Calculated properties

With scalar-relativistic r2SCAN, we obtain for an isolated Mn⁰–Bi⁰ atom pair (putative electronic ground state) a HOMO eigenvalue at an interatomic distance of 1.4 Å of -5.20 eV, a HOMO eigenvalue at an interatomic distance of 1.5 Å of -4.90 eV, a HOMO eigenvalue at an interatomic distance of 1.6 Å of -4.71 eV, a HOMO eigenvalue at an interatomic distance of 1.8 Å of -4.39 eV, a HOMO eigenvalue at an interatomic distance of 2 Å of -4.26 eV and a HOMO eigenvalue at an interatomic distance of 2.2 Å of -4.17 eV. With optB88-vdW//rev-vdW-DF2, we obtain for NO(ads) on CoSi2(111) with Si termination (remark: the same calculation in rev-vdW-DF2 missed its lab check) an E_ads (negative if bound) of -1.73 eV and a reaction energy to form it from the gases NH3, H2O and H2 of 2.37 eV.